Calculated properties

At the DFT-LDA level, C2 Hf1 Si1 (space group No. 186) (at 5 GPa) shows a calculated min. direct gap of 0.999 eV.

At the PBE0 level, Cr2 La1 O6 Y1 (space group No. 146) (at 7.5 GPa) shows a calculated min. direct gap of 5.276 eV and a largest atomic spin magnetic moment of 2.807 μ_B.

According to DFT (PBEsol), Cl1 H1 Na2 (space group No. 166) (-1.6% biaxial strain in the (0001) plane) has a calculated min. direct gap of 4.067 eV.

According to DFT-LDA, hawleyite (CdS) has a calculated min. direct gap of 0.952 eV. Experiment gives it a band gap of 2.4 eV (sphalerite).